Calculated properties

amorphous Ga2O3, O atom (bonded to 3 Ga; 2.74 Å from the defect) at an O vacancy (charge +2; the missing O was bonded to 3 Ga; nearest metals Ga at 2.1 Å, Ga at 2.2 Å, Ga at 3.0 Å, Ga at 3.1 Å and Ga at 3.3 Å) by HSE06 on r2SCAN geometries (remark: such values missed their lab check; a learned potential made the glass) → quadrupole coupling C_Q of ¹⁷O 4.46 MHz
hydroxylated monoclinic ZrO2 (-111) facet with 4.5 μ-OH groups per nm², N atom (in C6H17HfN2O; bonded to 2 C and Hf, and to Zr of the surface) of the adsorbed product of the step O-Hf(NEtMe)3* + H2O → O-Hf(NEtMe)2(OH)* + HNEtMe (earlier: Hf(NEtMe)4 binds at O-H and loses NEtMe as HNEtMe), 0.75 nm⁻² coverage by HSE06 ΔSCF on r2SCAN+rVV10 geometries (remark: its lab check passed, but had no case like this; the product may have lower forms) → core-level N 1s binding energy (from the vacuum level of the adsorbate-free surface, calibrated to one measured line) 402.60 eV
Al(CH3)2/NiAl(110) adsorption system (Al/Ni-terminated, 7.5 CH3/nm² preadsorbed), lateral cell area: 0.94 nm² by optB88-vdW//rev-vdW-DF2 (remark: the same calculation in rev-vdW-DF2 missed its lab check on clean surfaces; the layer rearranges into a higher form than its reference, and a lower one may exist; an adsorbed state may be short-lived; the layer has a lower arrangement that the search missed) → formation energy (against Al(s), CH4(g) and H2(g)) 0.80 eV, change in adsorption energy from the clean surface (positive if weaker) 0.73 eV
gas-phase dissociative electron attachment e⁻ + NbPhF4 → NbPhF3 + F⁻ by r2SCAN-D4//ωB97X-D3(BJ) (remark: not checked against measurements) → thermochemical threshold energy at 0 K 2.27 eV
V_O with added N near the a-Al2O3/a-InGaZnO4 interface, distance from interface 1 into the amorphous InGaZnO4: 1.5 Å by HSE06 (remark: one site in one model; the defect moves or rebonds away from this site) → length of the N atom's shortest bond, to O (charge state +4) 1.282 Å, intrinsic atomic orbital (IAO) charge of the N atom (charge state +4) 0.11 e, largest Hirshfeld spin of one atom, on N (charge state +4) 0.53 μB
amorphous Ga-Zn oxide (Ga:Zn = 2:1), O atom (neighbours Ga at 1.84 Å (which has 4 O), Ga at 1.85 Å (4 O), Ga at 2.10 Å (4 O); 2.41 Å from the defect) at interstitial H (charge -1; as H on metal; nearest metals Ga at 1.6 Å, Zn at 1.8 Å, Ga at 2.9 Å, Ga at 3.2 Å and Zn at 3.2 Å) by HSE06 ΔSCF on r2SCAN geometries (remark: not checked against measurements; a learned potential made the glass; usually not the lowest form at this charge; without the cell's charged background, about 0.2 eV higher per unit of positive charge) → core-level O 1s binding-energy shift (relative to its element's mean in the defect-free film) -0.27 eV
amorphous InGaZnO4 bearing OH, reconstructed and then loaded with 6.9 HF per square nanometre, recoil ejection of GaF2 from the surface, whole GaF2 group kicked along the outward surface normal, 2 Ga–O bonds to the surface, group's Ga atom 1.08 Å below the topmost atom, 1.16 nm² cell, 0 K by r²SCAN (remark: a learned potential made the glass) → mean length of its Ga-O bonds to the surface (before the kick) 1.84 Å, mean Ga-F bond length within the group (before the kick) 1.79 Å, total Bader charge of the group (before the kick) 0.51 e, Bader charge of the kicked Ga (before the kick) 1.99 e, mean Bader charge of the O bonded to it (before the kick) -1.31 e
CdTe (F-43m) with As on 6.25% of the Te sites (9.0×10²⁰ cm⁻³), periodic array of neutral dopants, at the undoped r2SCAN+rVV10 lattice, no spin-orbit coupling by r²SCAN (remark: not checked against measurements) → band velocity relative to the undoped band's (corrected for the array's band folding, at the Fermi surface) 1.01, spectral weight kept by the unfolded band (at the Fermi surface) 81 %, share of the band on As (at the Fermi surface) 11 %, share of the band on the replaced atom before doping (at the Fermi surface) 5.2 %
the transition state for diffusion of S into the Si-terminated CoSi2(111) surface, 2.0 S atoms/nm², between its most stable site on the surface and that up to 2.58 Å deep by rev-vdW-DF2 (remark: the saddle leads to a state with a displaced host atom) → largest displacement of a host atom 0.61 Å, strain energy of the host lattice 1.92 eV
polar Pca2₁ phase of HfO2 with 6.25 cat.% Tm and compensating vacancies on 1.56% of O sites, at zero stress, one Hf30Tm2O63 SQS realization, spatially uniform switching, roles of polar and spacer layers exchanged by PBEsol (remark: not checked against measurements) → energy of the reversed state relative to the start, with the dopants left in place 15.2 meV per formula unit, spontaneous polarization (half the charge switched along c) 49.6 μC/cm²
an antiparallel bilayer of MgCl2 sliding from AbC AcB to AbC BaC stacking, sites lettered from the bottom, anions in capitals by optB86b-vdW (remark: not checked against measurements; this method probably binds layers somewhat too strongly) → interlayer binding energy 15.83 meV/Å², sliding barrier 9.91 meV per unit cell, sliding barrier per area 0.870 meV/Å²
non-crystalline Ga-Zn oxide of metal composition Ga:Zn = 1:1, Ga atom (bonded to 4 O; 3.85 Å from the defect) (the higher in shift of 2 such) at an O vacancy holding two H (charge +2; as one H on metal and a hydroxyl; the missing O was bonded to 2 Ga and 1 Zn; nearest metals Zn at 1.7 Å, Ga at 1.8 Å, Ga at 3.0 Å, Ga at 3.1 Å and Ga at 3.6 Å) by r²SCAN (remark: not checked against measurements; a learned potential made the glass; includes a lasting rearrangement of the glass; without the cell's charged background, about 0.2 eV higher per unit of positive charge; with the core hole its sign may differ) → initial-state Ga 1s binding-energy shift (relative to its element's mean in the defect-free film) -0.24 eV, initial-state Ga 1s binding-energy shift (relative to the same atom without the defect) 0.03 eV
NH2NH/Rh(111) precovered with hfac at a density of 1.3 nm⁻², 1.57 nm² cell, hfac: hexafluoroacetylacetonate by r2SCAN+rVV10//rev-vdW-DF2 (remark: the same calculation in rev-vdW-DF2 missed its lab check on clean surfaces; the slab's lower magnetic state isn't used) → formation energy (against NH3(g) and H2(g)) 0.12 eV
α-cristobalite-type SiO2(101) with a surface NH2 concentration of 4.9 × 10¹⁸ m⁻², surface N atom (bonded to H and Si, and to Zr of the adsorbate; accepting an H bond from N; level with the adsorbate-free surface's top heavy atom) beside the adsorbed product of the step N-H* + Zr(NMe2)4 → N-Zr(NMe2)3* + HNMe2, 0.61 nm⁻² coverage by PBEsol ΔSCF on r2SCAN+rVV10 geometries (remark: its lab check passed, but had no case like this; one of several forms of this termination; the surface is metastable, as it has a lower form; the product may have lower forms) → core-level N 1s binding energy (from the vacuum level of the adsorbate-free surface, calibrated to one measured line) 401.30 eV
heavily selenium-doped AlN (P63mc, 6.25% of the nitrogen replaced, 3.0×10²¹ dopant atoms/cm³), neutral dopants arranged periodically, fixed undoped r2SCAN cell, without spin-orbit interaction by LAK on r2SCAN geometries (remark: not checked against measurements; the structure may be peculiar to so small a cell; one dopant per cell can't show mixed charge states) → number of free carriers per dopant in the host's bands 0.00
(010)-oriented NiSi (Pnma axes, b shortest) with 7.1 sulfur atoms per square nanometer adsorbed on its previously bare surface, removal of one surface atom as Ni(g), A = 1.13 nm² per surface cell by r2SCAN+rVV10 (remark: not checked against measurements; a rebuilt layer, which a real surface needn't reach; an upper bound; the starting surface has a lower form) → removal energy (at the easiest site found, with any ligands taken from the surface) 6.07 eV